DFT results

monoclinic Hf2TeS6 (C2/m), Nb_Hf
functional: r²SCAN+rVV10 with HSE06 band edges
remark: further charges may be stable
transition level ε(+/0) measured from the VBM: 1.05 eV
transition level ε(+/0) measured down from the CBM: 0.71 eV
transition level ε(0/−) measured from the VBM: 1.33 eV
transition level ε(0/−) measured down from the CBM: 0.43 eV

orthorhombic AgNb3O8(101) (Ibam), top layer a half-occupied layer of O, then 2 O
functional: r2SCAN
azimuthally averaged tensile surface stress: 2.2 N/m

monoclinic BaTeO4 (barium tellurate) (P21/c), (001) facet, top layer O, then Ba, from the bulk band edges
functional: HSE06
IP: 6.44 eV

alpha-quartz silicon dioxide (P3221), Cu_i-Zr_Si associate
functional: HSE06
E_b for Zr_Si⁰ + Cu_i²⁺ → (Zr_Si–Cu_i)²⁺ (positive means attraction): 0.47 eV
E_b for Zr_Si⁰ + Cu_i⁺ → (Zr_Si–Cu_i)⁺ (positive means attraction): 0.37 eV

delafossite copper(I) aluminate (R-3m), Mg_Cu, in the growth that favours it most
functional: r²SCAN with HSE06 band edges
E_f(q = +1, E_F = E_VBM): 1.29 eV
E_f(q = 0, E_F = E_VBM): 3.88 eV
E_f(q = -1, E_F = E_VBM): 7.11 eV

monoclinic MnPdO4(100) (C2/m), top layer 2 O, then MnPd, from the bulk band edges
functional: r²SCAN+U+rVV10
E_vac − E_CBM: 6.50 eV

orthorhombic CuNiSbS3 (P212121), Ni_Sb, in the growth that favours it most
functional: r²SCAN with HSE06 band edges
remark: further charges may be stable
E_f(q = +1, E_F = E_VBM): 1.71 eV
E_f(q = 0, E_F = E_VBM): 0.97 eV
E_f(q = -1, E_F = E_VBM): 1.65 eV
E_f(q = -2, E_F = E_VBM): 3.76 eV

GaAl3As4 (P-43m), Al vacancy, in the growth that favours it most
functional: r²SCAN with HSE06 band edges
remark: further charges may be stable
E_f(q = -3, E_F = E_VBM): 6.21 eV

monoclinic NaUP3O11(100) (P21/c), top layer 2 O, then O, from the bulk band edges
functional: HSE06
IP: 8.57 eV

wolframite-type gallium tantalate (P2/c), Cl_O, site 4g at 0.23 0.11 0.92
functional: HSE06
remark: further charges may be stable
transition level ε(+/−) measured from the VBM: 4.40 eV
transition level ε(+/−) measured down from the CBM: 0.78 eV

orthorhombic Ag2SnTeSe2 (Cmc21), Sb_Sn
functional: r²SCAN+rVV10 with HSE06 band edges
full width at half maximum of the emission band at room temperature for electron capture at charge +1: 0.23 eV

MgSe0.625Te0.375 (P63mc), chemically disordered alloy
functional: r²SCAN+rVV10
average volume per atom: 28.6 Å^3/atom

Y2PdGa (P21/m), (100) surface, ending in Pd over Y
functional: r2SCAN
WF: 3.44 eV

monoclinic zirconium oxide (P21/c), Sc_Zr-La_Zr associate
functional: HSE06
remark: the host may rearrange around La_Zr–Sc_Zr(0)
metastable transition level ε(0/−) measured from the VBM: 1.57 eV
metastable transition level ε(0/−) measured down from the CBM: 3.64 eV

wurtzite AlAs (P63mc), As on Al's site
functional: HSE06
remark: further charges may be stable
transition level ε(2+/+) measured from the VBM: 0.56 eV
transition level ε(2+/+) measured down from the CBM: 1.83 eV
transition level ε(+/0) measured from the VBM: 0.99 eV
transition level ε(+/0) measured down from the CBM: 1.40 eV
transition level ε(0/2−) measured from the VBM: 2.17 eV
transition level ε(0/2−) measured down from the CBM: 0.22 eV

Sr2MnReO6 double perovskite
functional: r2SCAN
nearest-neighbour Re–O distance: 1.88 Å
nearest-neighbour Mn–O distance: 2.07 Å
nearest-neighbour Sr–O distance: 2.54 Å